## ordered Zr₀.₄Ti₀.₆N in R-3m, #166, O_N defect (next to 6 Ti), 20% O doping
r2SCAN meta-GGA results
lattice parameter a: 3.112 Å
lattice parameter c: 37.97 Å
avg. dopant–NN distance (6 neighbors): 2.233 Å
relative change in volume per atom: 0.914 %

## ordered Cd₀.₅Zn₀.₅S in R3m, #160
DFT (PBEsol) results
lattice parameter a: 3.936 Å
lattice parameter c: 19.52 Å
D_calc: 4.603 g/cc
avg. NN distance rNN: 2.369 Å
closest atom–atom distance: 2.310 Å

## Be2LaYO5 in Cc
DFT (PBEsol) results
lattice parameter a: 7.402 Å
b: 7.192 Å
lattice parameter c: 7.242 Å
D_calc: 5.613 g/cc
avg. NN distance rNN: 1.774 Å
conventional unit cell angle β: 90.25 °

## ordered In₀.₄Ga₀.₂Al₀.₄Sb in Cm, #8, Hg_In defect (site 1 of 2), 25% Hg doping
r2SCAN meta-GGA results
lattice parameter a: 14.83 Å
b: 4.396 Å
lattice parameter c: 10.99 Å
avg. dopant–NN distance (4 neighbors): 2.798 Å
relative change in volume per atom: -0.578 %

## HfSn₃S₈, nanosheet
r2SCAN meta-GGA results
lattice parameter a: 3.657 Å
b: 12.74 Å
avg. NN distance rNN: 2.560 Å
thickness t measured between outermost atomic centres: 2.947 Å
average nearest-neighbor distance around S (CN = 3): 2.569 Å

## TaNbN in P4/nmm, #129, S_N defect, 1 of 8 replaced
DFT (PBEsol) results
lattice parameter a: 3.171 Å
lattice parameter c: 7.958 Å
avg. dopant–NN distance (6 neighbors): 2.413 Å
relative change in volume per atom: 3.701 %

## cubic Y₂O₃
DFT (PBEsol) results
lattice parameter a: 10.54 Å
measured: a = 10.6 Å

## ordered Ba₁.₅Sr₀.₅H₃NSe₆ in P-6, #174
r2SCAN meta-GGA results
lattice parameter a: 8.554 Å
lattice parameter c: 9.091 Å

## NaCl-type PaN
r2SCAN meta-GGA results
lattice parameter a: 4.946 Å
measured: a = 5.047 Å (NaCl type)

## ordered K₁.₅Li₁.₅P₀.₅As₀.₅ in R3m, #160
DFT (PBEsol) results
lattice parameter a: 5.855 Å
lattice parameter c: 21.69 Å

## CoNi₂Cu₃ in Pmmm, #47
DFT (PBE) results
lattice parameter a: 2.527 Å
b: 3.527 Å
lattice parameter c: 7.649 Å
D_calc: 8.940 g/cc
avg. NN distance rNN: 2.492 Å
closest atom–atom distance: 2.443 Å

## CoAl₆ in C2/m, #12
DFT (PBE) results
lattice parameter a: 8.724 Å
b: 3.910 Å
lattice parameter c: 6.171 Å
D_calc: 3.519 g/cc
avg. NN distance rNN: 2.671 Å
conventional unit cell angle β: 98.08 °

## In₅GaSe₆, nanosheet
DFT (PBEsol) results
lattice parameter a: 3.941 Å
b: 20.51 Å
avg. NN distance rNN: 2.590 Å
thickness t measured between outermost atomic centres: 5.421 Å
average nearest-neighbor distance around Se (CN = 3): 2.609 Å

## Fe₂As in P4/nmm, #129
DFT (PBEsol) results
remark: doubtful
lattice parameter a: 3.571 Å
measured: a = 3.634, c = 5.985 Å (Cu2Sb type)

## Be₂Co₄GaGe in R-3m, #166
DFT (PBEsol) results
lattice parameter a: 3.857 Å
lattice parameter c: 18.90 Å
D_calc: 8.103 g/cc
avg. NN distance rNN: 2.345 Å
closest atom–atom distance: 2.334 Å

## In2AsSb in P4mm, Ge substituting for As (site 1 of 4), 1 in 8
DFT (PBE) results
lattice parameter a: 5.726 Å
lattice parameter c: 13.19 Å
average nearest-neighbor distance at the doped site: 2.531 Å
relative change in volume per atom: -0.251 %

## ordered Ge₀.₇Si₀.₃ in Cm, #8, In_Si defect (site 2 of 3), 1 of 9 replaced
DFT (PBEsol) results
lattice parameter a: 6.920 Å
b: 4.000 Å
lattice parameter c: 16.35 Å
avg. dopant–NN distance (4 neighbors): 2.570 Å
relative change in volume per atom: 1.729 %

## W₂Ni₃Si in P6₃/mmc, #194, Nb_W defect, 25% Nb doping
DFT (PBE) results
lattice parameter a: 4.775 Å
lattice parameter c: 7.594 Å
avg. dopant–NN distance (16 neighbors): 2.813 Å
relative change in volume per atom: 1.671 %

## AlB2-type NbB₂, Ti_Nb defect, 1 of 8 replaced
r2SCAN meta-GGA results
lattice parameter a: 3.094 Å
lattice parameter c: 3.310 Å
avg. dopant–NN distance (12 neighbors): 2.415 Å
relative change in volume per atom: -0.933 %

## Ti4CN3 in Pm-3m, S substituting for C, 1 in 4
DFT (PBEsol) results
lattice parameter a: 4.273 Å
avg. dopant–NN distance (6 neighbors): 2.294 Å
relative change in volume per atom: 3.288 %

## TaNbSb2 in Imm2
DFT (PBEsol) results
lattice parameter a: 3.686 Å
b: 3.711 Å
lattice parameter c: 12.09 Å
D_calc: 10.39 g/cc
avg. NN distance rNN: 2.772 Å
closest atom–atom distance: 2.769 Å

## ReSi in P2₁3, #198, Cd_Re defect, 1 of 16 replaced
DFT (PBEsol) results
lattice parameter a: 4.784 Å
avg. dopant–NN distance (13 neighbors): 2.788 Å
relative change in volume per atom: 1.271 %

## full-Heusler Co₂FeAl
DFT (PBEsol) results
lattice parameter a: 5.624 Å
D_calc: 7.495 g/cc
avg. NN distance rNN: 2.435 Å
closest atom–atom distance: 2.435 Å
measured: a = 5.73 Å (bulk)

## rock-salt HfN in Fm-3m, P substituting for N, 1 in 16
r2SCAN meta-GGA results
lattice parameter a: 4.562 Å
avg. dopant–NN distance (6 neighbors): 2.409 Å
relative change in volume per atom: 3.413 %